Computed values

| compound | symmetry | case | method | remark | result |
|---|---|---|---|---|---|
| rutile tin(IV) oxide | - | Ir incorporated on the Sn sublattice, net spin 2 μB at charge +1 and 1 μB at charge 0 | HSE06 hybrid DFT | such values missed their lab check | E(q = +1, R$_{eq}$ of q = 0) − E(q = +1, R$_{eq}$ of q = +1) 0.68 eV; Huang–Rhys factor S for relaxation in charge state +1 from the geometry of charge state 0 12; effective phonon energy ħΩ in charge state +1, along the +1/0 configuration coordinate 50 meV; E(q = 0, R$_{eq}$ of q = +1) − E(q = 0, R$_{eq}$ of q = 0) 0.68 eV; Huang–Rhys factor S for relaxation in charge state 0 from the geometry of charge state +1 12; effective phonon energy ħΩ in charge state 0, along the +1/0 configuration coordinate 50 meV |
| wurtzite aluminium nitride | - | W incorporated on the Al sublattice, net spin 1 μB at charge +2 and 2 μB at charge +1 | HSE06 hybrid DFT | such values missed their lab check | E(q = +2, R$_{eq}$ of q = +1) − E(q = +2, R$_{eq}$ of q = +2) 0.80 eV; Huang–Rhys factor S for relaxation in charge state +2 from the geometry of charge state +1 16; effective phonon energy ħΩ in charge state +2, along the +2/+1 configuration coordinate 43 meV; E(q = +1, R$_{eq}$ of q = +2) − E(q = +1, R$_{eq}$ of q = +1) 0.79 eV; Huang–Rhys factor S for relaxation in charge state +1 from the geometry of charge state +2 16; effective phonon energy ħΩ in charge state +1, along the +2/+1 configuration coordinate 42 meV |
| diamond cubic Si | Fd-3m | Ge on Si's site next to Zn on Si's site, net spin 2 μB at charge 0 and 1 μB at charge -1 | r2SCAN meta-GGA | the spin is unsure; depends on the cell's size; such values missed their lab check | E(q = 0, R$_{eq}$ of q = -1) − E(q = 0, R$_{eq}$ of q = 0) 0.05 eV; Huang–Rhys factor S for relaxation in charge state 0 from the geometry of charge state -1 2.4; effective phonon energy ħΩ in charge state 0, along the 0/-1 configuration coordinate 21 meV; E(q = -1, R$_{eq}$ of q = 0) − E(q = -1, R$_{eq}$ of q = -1) 0.04 eV; Huang–Rhys factor S for relaxation in charge state -1 from the geometry of charge state 0 1.8; effective phonon energy ħΩ in charge state -1, along the 0/-1 configuration coordinate 21 meV |
| monoclinic hafnium dioxide | - | Sn incorporated on the Hf sublattice complexed with C incorporated on the O sublattice, on the O site with 4 Hf neighbours at a mean 2.20 Å, net spin 1 μB at charge -1 and 0 μB at charge -2 | HISS | one charge is never the lowest (negative U); such values missed their lab check | E(q = -1, R$_{eq}$ of q = -2) − E(q = -1, R$_{eq}$ of q = -1) 1.04 eV; Huang–Rhys factor S for relaxation in charge state -1 from the geometry of charge state -2 27; effective phonon energy ħΩ in charge state -1, along the -1/-2 configuration coordinate 32 meV; E(q = -2, R$_{eq}$ of q = -1) − E(q = -2, R$_{eq}$ of q = -2) 1.06 eV; Huang–Rhys factor S for relaxation in charge state -2 from the geometry of charge state -1 27; effective phonon energy ħΩ in charge state -2, along the -1/-2 configuration coordinate 33 meV |
| cubic yttrium(III) oxide | - | Sn incorporated on the Y sublattice, on the Y site with 6 O neighbours at a mean 2.28 Å, net spin 0 μB at charge +1 and 1 μB at charge 0 | HSE06 hybrid DFT | one charge is never the lowest (negative U); from an extrapolated curve; such values missed their lab check | E(q = 0, R$_{eq}$ of q = +1) − E(q = 0, R$_{eq}$ of q = 0) 1.09 eV; Huang–Rhys factor S for relaxation in charge state 0 from the geometry of charge state +1 22 |
| 4H-carborundum | P6$_3$mc | C self-interstitial complexed with Sc incorporated on the Si sublattice, on the quasi-cubic site of Si, net spin 0 μB at charge +3 and 1 μB at charge +2 | r2SCAN meta-GGA | the same atoms are lower as another defect; one charge is never the lowest (negative U); an unsure charge correction; one charge would lose its carrier to a band; such values missed their lab check | E(q = +3, R$_{eq}$ of q = +2) − E(q = +3, R$_{eq}$ of q = +3) 0.43 eV; Huang–Rhys factor S for relaxation in charge state +3 from the geometry of charge state +2 5.8; effective phonon energy ħΩ in charge state +3, along the +3/+2 configuration coordinate 67 meV; E(q = +2, R$_{eq}$ of q = +3) − E(q = +2, R$_{eq}$ of q = +2) 0.45 eV; Huang–Rhys factor S for relaxation in charge state +2 from the geometry of charge state +3 6.1; effective phonon energy ħΩ in charge state +2, along the +3/+2 configuration coordinate 68 meV |
| theta-aluminium oxide | C2/m | missing Al atom, on the Al site with 4 O neighbours at a mean 1.77 Å, net spin 2 μB at charge -1 and 1 μB at charge -2, in a metastable form at charge -1 | HSE06 hybrid DFT | such values missed their lab check | E(q = -1, R$_{eq}$ of q = -2) − E(q = -1, R$_{eq}$ of q = -1) 1.13 eV; Huang–Rhys factor S for relaxation in charge state -1 from the geometry of charge state -2 16; effective phonon energy ħΩ in charge state -1, along the -1/-2 configuration coordinate 60 meV; E(q = -2, R$_{eq}$ of q = -1) − E(q = -2, R$_{eq}$ of q = -2) 1.52 eV; Huang–Rhys factor S for relaxation in charge state -2 from the geometry of charge state -1 21; effective phonon energy ħΩ in charge state -2, along the -1/-2 configuration coordinate 67 meV |
| wurtzite GaN | P63mc | Cd on Ga's site next to Zn on Ga's site, net spin 2 μB at charge 0 and 1 μB at charge -1 | HSE06 hybrid DFT | from an extrapolated curve; such values missed their lab check | E(q = 0, R$_{eq}$ of q = -1) − E(q = 0, R$_{eq}$ of q = 0) 0.30 eV; Huang–Rhys factor S for relaxation in charge state 0 from the geometry of charge state -1 7.5 |
| hafnium zirconate | Pc | Sr incorporated on the Hf sublattice, net spin 1 μB at charge +1 and 0 μB at charge 0 | DD-r2SCAN | the same atoms are lower as another defect; from an extrapolated curve; such values missed their lab check | E(q = +1, R$_{eq}$ of q = 0) − E(q = +1, R$_{eq}$ of q = +1) 1.27 eV; Huang–Rhys factor S for relaxation in charge state +1 from the geometry of charge state 0 33 |
| bixbyite In2O3 | Ia-3 | Tc on In's site, on the In site with 6 O neighbours at a mean 2.19 Å, net spin 1 μB at charge +3 and 2 μB at charge +2 | HSE06 hybrid DFT | such values missed their lab check | E(q = +3, R$_{eq}$ of q = +2) − E(q = +3, R$_{eq}$ of q = +3) 0.95 eV; Huang–Rhys factor S for relaxation in charge state +3 from the geometry of charge state +2 23; effective phonon energy ħΩ in charge state +3, along the +3/+2 configuration coordinate 36 meV; E(q = +2, R$_{eq}$ of q = +3) − E(q = +2, R$_{eq}$ of q = +2) 1.03 eV; Huang–Rhys factor S for relaxation in charge state +2 from the geometry of charge state +3 27; effective phonon energy ħΩ in charge state +2, along the +3/+2 configuration coordinate 35 meV |
| monoclinic zirconium oxide | P2$_1$/c | N interstitial, net spin 0 μB at charge -1 and 1 μB at charge -2 | HSE06 hybrid DFT | a lower electronic state was found; one charge is never the lowest (negative U); such values missed their lab check | E(q = -1, R$_{eq}$ of q = -2) − E(q = -1, R$_{eq}$ of q = -1) 3.29 eV |
| carbon | Fd$\bar{3}$m | lattice vacancy complexed with substitutional Al, net spin 1 μB at charge -2 and 0 μB at charge -3 | HSE06 hybrid DFT | an unsure charge correction; such values missed their lab check | E(q = -2, R$_{eq}$ of q = -3) − E(q = -2, R$_{eq}$ of q = -2) 0.06 eV; Huang–Rhys factor S for relaxation in charge state -2 from the geometry of charge state -3 0.61; effective phonon energy ħΩ in charge state -2, along the -2/-3 configuration coordinate 92 meV; E(q = -3, R$_{eq}$ of q = -2) − E(q = -3, R$_{eq}$ of q = -3) 0.06 eV; Huang–Rhys factor S for relaxation in charge state -3 from the geometry of charge state -2 0.61; effective phonon energy ħΩ in charge state -3, along the -2/-3 configuration coordinate 93 meV |
| ZB gallium monoarsenide | - | antisite Ga on the As sublattice, net spin 3 μB at charge +1 and 2 μB at charge 0 | DD-r2SCAN | the spin is unsure; such values missed their lab check | E(q = +1, R$_{eq}$ of q = 0) − E(q = +1, R$_{eq}$ of q = +1) 0.21 eV; Huang–Rhys factor S for relaxation in charge state +1 from the geometry of charge state 0 13; effective phonon energy ħΩ in charge state +1, along the +1/0 configuration coordinate 16 meV; E(q = 0, R$_{eq}$ of q = +1) − E(q = 0, R$_{eq}$ of q = 0) 0.26 eV; Huang–Rhys factor S for relaxation in charge state 0 from the geometry of charge state +1 13; effective phonon energy ħΩ in charge state 0, along the +1/0 configuration coordinate 20 meV |
| alpha-quartz silicon(IV) oxide | - | C incorporated on the O sublattice complexed with As incorporated on the Si sublattice, net spin 1 μB at charge 0 and 0 μB at charge -1 | DD-r2SCAN | it has rearranged away from the named sites; such values missed their lab check | E(q = 0, R$_{eq}$ of q = -1) − E(q = 0, R$_{eq}$ of q = 0) 1.28 eV; Huang–Rhys factor S for relaxation in charge state 0 from the geometry of charge state -1 30; effective phonon energy ħΩ in charge state 0, along the 0/-1 configuration coordinate 34 meV; E(q = -1, R$_{eq}$ of q = 0) − E(q = -1, R$_{eq}$ of q = -1) 1.28 eV; Huang–Rhys factor S for relaxation in charge state -1 from the geometry of charge state 0 29; effective phonon energy ħΩ in charge state -1, along the 0/-1 configuration coordinate 36 meV |